When SiMe3(NMe2) adsorbed on bare amorphous Al2O3 (undissociated, 0.90 molecules/nm²) is calculated with r²SCAN+rVV10 (remark: one small patch, and a learned potential made the glass; at best metastable, as a reacted form is lower in r2SCAN+rVV10), the minimum N-Al distance between adsorbate N and surface Al is 2.01 angstrom, the maximum change in Si–N bond length upon adsorption is 0.099 angstrom, the maximum change in C–N bond length upon adsorption is 0.042 angstrom and the maximum change in Si–C bond length upon adsorption is -0.013 angstrom.